Simulation summary

a-SiO<sub>2</sub> (4.1 OH/nm²), C atom (in C4H10Al; bonded to 3 H and C; one of 2 alike) of reacted AlEt3 (split into C4H10Al (on O) and C2H5 (on Si)), surface coverage 0.69 nm⁻² by HSE06 ΔSCF on r²SCAN+rVV10 geometries (remark: not checked against measurements; one small patch, and a learned potential made the glass; the surface is metastable, as it has a lower form; other products may be lower) → C 1s chemical shift ΔE<sub>b</sub> against C with 3 H and one C as neighbours in a free triethylaluminium (TEAl) molecule -0.42 eV
clean Ru(0001), C atom (in CH3N; bonded to 3 H and N) of the adsorbed product of the step NMe2* → NMe* + CH3* (earlier: NMe2 is adsorbed alone), surface coverage 0.99 nm⁻² by r²SCAN ΔSCF on r²SCAN+rVV10 geometries (remark: not checked against measurements; the product may have lower forms) → core-level C 1s binding-energy shift (relative to C bonded to 3 H and N in gaseous HNMe2, after adding the adsorbate-free surface's work function) -1.19 eV, initial-state part of the C 1s shift (relative to C bonded to 3 H and N in gaseous HNMe2, after adding the adsorbate-free surface's work function) 1.51 eV, final-state (screening) part of the C 1s shift (relative to C bonded to 3 H and N in gaseous HNMe2, after adding the adsorbate-free surface's work function) -2.70 eV
Si(100)-(2×1), with one H on each dimer atom, C atom (in C5H9O2; bonded to H and 2 C) of reacted acetylacetone (enol) (turned into C5H9O2 (with H from the slab, on Si)), coverage 0.85 per nm² by PBEsol ΔSCF on r²SCAN+rVV10 geometries (remark: not checked against measurements; other products may be lower) → ΔBE(C 1s) vs. C bonded to H and 2 C in Hacac(g) -1.83 eV
clean NiAl(110) slab, C atom (bonded to 3 H and Si; one of 3 alike) of intact adsorbed SiMe3(OMe), surface coverage 1.08 nm⁻² by r²SCAN ΔSCF on r²SCAN+rVV10 geometries (remark: not checked against measurements; the hole is probably overscreened in this small cell) → core-level C 1s binding-energy shift (relative to C bonded to 3 H and Si in gaseous SiMe3(OMe), after adding the adsorbate-free surface's work function) -0.29 eV, final-state (screening) part of the C 1s shift (relative to C bonded to 3 H and Si in gaseous SiMe3(OMe), after adding the adsorbate-free surface's work function) -1.58 eV
bare C54-TiSi2(001), C atom (bonded to 2 H, O and C) of intact adsorbed EtOH, coverage 0.64 per nm² by r²SCAN ΔSCF on r²SCAN+rVV10 geometries (remark: not checked against measurements; the thin slab distorts; the surface is metastable, as it has a lower form) → core-level C 1s binding-energy shift (relative to C bonded to 2 H, O and C in gaseous EtOH, after adding the adsorbate-free surface's work function) -1.06 eV, initial-state part of the C 1s shift (relative to C bonded to 2 H, O and C in gaseous EtOH, after adding the adsorbate-free surface's work function) 1.29 eV, final-state (screening) part of the C 1s shift (relative to C bonded to 2 H, O and C in gaseous EtOH, after adding the adsorbate-free surface's work function) -2.35 eV
clean β-Si<sub>3</sub>N<sub>4</sub>(0001) slab, C atom (in CH3; bonded to 3 H, and to Si of the surface; one of 3 alike) of reacted AlMe3 (split into Al (on N) and 3 × CH3 (on Si)), surface coverage 0.67 nm⁻² by r²SCAN ΔSCF on r²SCAN+rVV10 geometries (remark: not checked against measurements; the surface is metastable, as it has a lower form; other products may be lower) → C 1s core-level shift (CLS) referenced to C coordinated by 3 H and Al in the free AlMe3 molecule -0.03 eV, initial-state contribution to ΔE<sub>B</sub>(C 1s), referenced to the C site with one Al and 3 H neighbors in Al(CH3)3(g) 1.24 eV, final-state (screening) part of the C 1s shift (relative to C bonded to 3 H and Al in gaseous AlMe3) -1.27 eV
(110) surface of molybdenum with a 2×1 superstructure of oxygen in threefold hollows at half-monolayer coverage, C atom (in C11H13Hf; bonded to 3 H and Hf) of reacted HfCp2Me2 (split into C11H13Hf (on O) and CH3 (on Mo)), surface coverage 0.89 nm⁻² by r²SCAN ΔSCF on r²SCAN+rVV10 geometries (remark: not checked against measurements; other products may be lower) → core-level C 1s binding-energy shift (relative to C bonded to 3 H and Hf in gaseous HfCp2Me2, after adding the adsorbate-free surface's work function) -0.61 eV, initial-state part of the C 1s shift (relative to C bonded to 3 H and Hf in gaseous HfCp2Me2, after adding the adsorbate-free surface's work function) 1.42 eV, final-state (screening) part of the C 1s shift (relative to C bonded to 3 H and Hf in gaseous HfCp2Me2, after adding the adsorbate-free surface's work function) -2.03 eV
hydroxylated monoclinic HfO2(-111), with 2.3 terminal OH and 2.3 bridging OH per nm², C atom (bonded to H, N and C, and to Hf of the surface) of intact adsorbed pyrrole, coverage 0.76 per nm² by r²SCAN ΔSCF on r²SCAN+rVV10 geometries (remark: not checked against measurements) → core-level C 1s binding-energy shift (relative to C bonded to H, N and C in gaseous pyrrole) -0.60 eV, initial-state part of the C 1s shift (relative to C bonded to H, N and C in gaseous pyrrole) 0.70 eV, final-state (screening) part of the C 1s shift (relative to C bonded to H, N and C in gaseous pyrrole) -1.30 eV
bare amorphous InGaZnO4, C atom (in C5H5Mg; bonded to H and 2 C) of reacted MgCp2 (split into C5H5Mg (on O and Zn) and C5H5 (on In)), coverage 0.86 per nm² by HSE06 ΔSCF on r²SCAN+rVV10 geometries (remark: not checked against measurements; one small patch, and a learned potential made the glass; other products may be lower) → ΔE<sub>B</sub>(C 1s) relative to C bound to H, 2 C and Mg in the free Mg(C5H5)2 molecule -0.04 eV
bare α-Al<sub>2</sub>O<sub>3</sub> (0001) substrate, C atom (bonded to H, 2 C and Zr) of intact adsorbed ZrCp(NMe2)3, surface coverage 0.73 nm⁻² by PBEsol ΔSCF on r²SCAN+rVV10 geometries (remark: not checked against measurements; partly dissociated, with a bond stretched by over 18%; at best metastable, as a reacted form is lower) → core-level C 1s binding-energy shift (relative to C bonded to H, 2 C and Zr in gaseous ZrCp(NMe2)3) -0.44 eV
bare monoclinic ZrO2(-111), C atom (in C2H6N; bonded to 3 H and N; 1.3 Å above the adsorbate-free surface's top heavy atom) of the adsorbed product of the step SiMe3(NMe2) → SiMe3* + NMe2*, coverage 0.75 per nm² by HSE06 ΔSCF on r²SCAN+rVV10 geometries (remark: not checked against measurements; the product may have lower forms) → C 1s core-electron binding energy (CEBE) relative to that of C with 3 H and one N as bonded neighbours in the free Me3SiNMe2 molecule -0.46 eV
4H-SiC with SiO<sub>2</sub> films on its polar faces (model 3), C atom (bonded to 4 Si at 1.83 to 2.06 Å; 1.8 Å from the defect's centre; 1.1 Å into the 4H-SiC from the interface at the Si face (0001) of 4H-SiC) at a Si dangling bond (backed by three C) (charge +1; 1.0 Å into the 4H-SiC from the interface at the Si face (0001) of 4H-SiC) in a stack by HSE06 ΔSCF (remark: atoms' shifts narrowly missed their lab check; one small model of the interface) → C 1s CLS vs. the mean BE inside defect-free 4H-SiC 1.43 eV